DFT results

PbSn4Te5 [I4/mmm], +3% biaxial strain in the (100) plane by PET-MAD-S 1.6 (machine-learned potential) → strain energy 12.22 meV atom⁻¹, average in-plane stress (σ_xx + σ_yy)/2 (tensile > 0) 1.932 GPa
LiCa₂Ge [F4̄3m] by PBE (remark: doubtful) → average Fermi velocity 4.293 10⁵ m/s
Li₂ClF [P4/mmm], +3% [100] uniaxial strain by revTPSS → computed min. direct gap 6.734 eV
Sn₂Ni₃Mn₃ [Amm2] by vdW-DF-C09 → density of states N(E) averaged over approximately E_F ± 0.2 eV 0.900 states/eV per atom, spin polarization around the Fermi energy -6.94 %, maximum site-projected spin moment 2.188 μB